Q: What does r2SCAN meta-GGA give for cubic Cu3Ir in Pm-3m (remark: doubtful: it includes the strain energy of another functional's geometry)?
A: The heat of formation is 0.12 eV atom⁻¹.

Q: What does PET-OMAD-S (machine-learned potential) give for monoclinic ordered Al0.2Ga0.8As0.2Sb0.8 in Cm?
A: The heat of formation is -0.15 eV atom⁻¹.

Task: estimate the DFT (PBEsol) result for monoclinic ordered Hf0.5Ti0.5Si0.5Ge0.5 in Pm.
Answer: heat of formation -0.78 eV atom⁻¹

Q: What does PET-MAD-S 1.6 (machine-learned potential) give for a sheet of CdCl2 in P-4m2 (1 layer) (remark: doubtful: it includes the strain energy of another functional's geometry)?
A: The heat of formation is -1.26 eV atom⁻¹.

Q: What does DFT (PBE) give for Co2NiSi6 in I4/mmm (remark: doubtful: it includes the strain energy of another functional's geometry)?
A: The heat of formation is -0.45 eV atom⁻¹.

Task: estimate the r2SCAN meta-GGA result for tetragonal YTiSi in P4/nmm (remark: doubtful: it includes the strain energy of another functional's geometry).
Answer: heat of formation -0.75 eV atom⁻¹

Task: estimate the DFT-LDA result for CsAlSO in Imma.
Answer: heat of formation -2.06 eV atom⁻¹

Q: What does PET-OMat-S (machine-learned potential) give for a 2D sheet of rhombohedral Mo3Se4 in R-3m (1 layer) (remark: doubtful: it includes the strain energy of another functional's geometry)?
A: The heat of formation is -0.17 eV atom⁻¹.

Task: estimate the PBE+D2 result for Ga5Al3N3As5 in P3m1 (remark: doubtful: it includes the strain energy of another functional's geometry).
Answer: heat of formation -0.27 eV atom⁻¹

Q: What does PET-OMat-S (machine-learned potential) give for rhombohedral AgCrSeTe in R3m?
A: The heat of formation is -0.24 eV atom⁻¹.

Task: estimate the DFT (PBE) result for Al2B2N3P in Cm.
Answer: heat of formation -0.73 eV atom⁻¹

Task: estimate the PBE+D3(BJ) result for orthorhombic tungsten(IV) telluride in Pmn21.
Answer: heat of formation -0.09 eV atom⁻¹
In the lab, it shows a formation enthalpy of -38 kJ/mol (single crystal, 298.15 K, fluorine combustion calorimetry).

Q: What does DFT-LDA give for orthorhombic FeNiB2 in Pmc21 (remark: doubtful: it includes the strain energy of another functional's geometry)?
A: The heat of formation is -0.45 eV atom⁻¹.

Q: What does DFT (PBEsol) give for CuPt-ordered In0.5Ga0.5As in R3m (remark: doubtful: it includes the strain energy of another functional's geometry)?
A: The heat of formation is -0.22 eV atom⁻¹.

Q: What does DFT (PBEsol) give for orthorhombic CuSc in Cmcm?
A: The heat of formation is -0.25 eV atom⁻¹.

Task: estimate the PET-OMAD-S (machine-learned potential) result for tetragonal NbRuAl2 in I-4m2.
Answer: heat of formation -0.35 eV atom⁻¹

Task: estimate the DFT (PBE) result for Cs2PbGeI4Br2 in I4/mmm (remark: doubtful: it includes the strain energy of another functional's geometry).
Answer: heat of formation -1.15 eV atom⁻¹

Q: What does r²SCAN+rVV10 give for tetragonal NiRu in P4/mmm (remark: doubtful: it includes the strain energy of another functional's geometry)?
A: The heat of formation is 0.18 eV atom⁻¹.

Q: What does MACE-MPA-0 (machine-learned potential) give for a 2D sheet of WTiSe4?
A: The heat of formation is -0.80 eV atom⁻¹.

Q: What does DFT (PBEsol) give for rhombohedral BiSbScFeO6 in R3?
A: The heat of formation is -1.85 eV atom⁻¹.

Task: estimate the PBE+D3(BJ) result for AuTlGa in Imma (remark: doubtful: it includes the strain energy of another functional's geometry).
Answer: heat of formation -0.02 eV atom⁻¹

Task: estimate the DFT (PBE) result for 4H-carborundum (remark: doubtful: it includes the strain energy of another functional's geometry).
Answer: heat of formation -0.27 eV atom⁻¹
Experimentally, SiC (P63mc) has a formation enthalpy of -66.6 kJ/mol (4H).

Q: What does PET-MAD-S 1.6+D3(BJ) (machine-learned potential) give for a 2D sheet of monoclinic BiSb3Se4Te2 in Pm (1 layer)?
A: The heat of formation is -0.18 eV atom⁻¹.

Q: What does DFT (PBEsol) give for monoclinic B2AsN in Cm?
A: The heat of formation is -0.18 eV atom⁻¹.